DFT results

MgYPd2 [#123] was studied in LDA (remark: doubtful: it includes the strain energy of another functional's geometry), where its E_f equals -0.77 eV/atom.